{"formula": "a C dangling bond (backed by three Si) with added NH2 near the interface of SiO2 on the polar faces of 4H-SiC", "case": "1.0 Å into the 4H-SiC from interface 2, the C face, (000-1), of 4H-SiC against SiO2", "xc": "TASK", "remark": "one site in one model; shallow levels aren't counted; a lower structure may be missing; its depth differs with its charge", "favored charge state with the Fermi energy at the 4H-SiC VBM [e]": 1, "thermodynamically stable charge state with the Fermi level at the 4H-SiC CBM [e]": 0.00}